Computed values

With r²SCAN+rVV10 on rev-vdW-DF2 geometries, we obtain for an ordered monolayer of the alcohol C10H5F17O (R-OH → RO* + H*, R = 1H,1H,2H,2H-perfluorodecyl, H* on a surface anion) on clean anatase TiO2(101) surface (molecular coverage 2.58 nm⁻², 1 per periodic cell) (remark: not checked against measurements; protons moved, so the layer isn't quite the equation's product) an energy change per molecule on reaction of the gas with the uncoated surface (negative if energy is released) of -1.96 eV.